First-principles data

According to SevenNet-0 (machine-learned potential), SrAu3Ag2 (P6/mmm) has an elastic stiffness coefficient c44 of 17.76 GPa, a ν (Hill average) of 0.379, a speed of sound (longitudinal, polycrystalline) of 2.982 km s⁻¹, a transverse elastic wave velocity in the polycrystal of 1.318 km s⁻¹ and an elastic Debye temperature θ_D of 158.3 K.

At the hybrid DFT (HSE06) level, MgGeBi2 (I-42d) shows a formation energy per atom of 0.04 eV/atom.

At the HSE06+D3 level, Sr2CdI6 (P-31m) (at 3 GPa) (remark: without LO-TO splitting) shows a top zone-centre optical mode of 158 cm⁻¹.

At the DFT (r2SCAN) level, Ta3Co3Rh2 (Amm2) shows a near-Fermi-level density of states (DOS, window half-width ≈ 0.4 eV) of 0.808 states/eV per atom, a maximum phonon frequency at Γ (simulation cell) of 234.1 cm⁻¹ and an enthalpy of mixing ΔH_mix from the Cmmm end members Ta3Rh5 and Ta3Co5 of 28.68 meV per atom.

At the RPA@r²SCAN level, zinc blende boron arsenide shows a formation energy per atom of -0.16 eV/atom.

At the TM level, La4CuAu2Ge (Pmm2) (remark: doubtful: it includes the strain energy of another functional's geometry) shows a formation energy per atom of -0.57 eV/atom.

According to mBEEF, YAl2InO6 (R-3) has a formation energy per atom of -2.94 eV/atom.

At the DFT-PBEsol level, Y2SbO2 (I4/mmm) shows an elastic stiffness coefficient c33 of 125.0 GPa, an elastic stiffness coefficient c44 of 24.82 GPa, a ν (Hill average) of 0.291, a speed of sound (longitudinal, polycrystalline) of 4.766 km s⁻¹, a transverse elastic wave velocity in the polycrystal of 2.589 km s⁻¹ and an elastic Debye temperature θ_D of 322.0 K.

At the DFT (r2SCAN) level, In3GaAlP5 (Cm) (at 4 GPa) shows a static relative permittivity of 11.2.

At the vdW-DF3-opt2 level, TaSn2 (I4/mcm) shows a near-Fermi-level density of states (DOS, window half-width ≈ 0.4 eV) of 0.576 states/eV per atom.

At the DFT-PBEsol level, CsN3 (P4/mmm) shows a harmonic average of the effective mass of holes over crystal directions of 2.067 m₀, a G_VRH of 5.27 GPa, a Young's modulus (Voigt–Reuss–Hill average) of 14.42 GPa, an elastic stiffness coefficient c11 of 29.01 GPa and an elastic stiffness coefficient c12 of 8.00 GPa.

At the WC level, VPd2Pt (P4/mmm) (remark: doubtful: it includes the strain energy of another functional's geometry) shows an enthalpy of mixing ΔH_mix from the Pm-3m end members VPt3 and VPd3 of -17.65 meV per atom.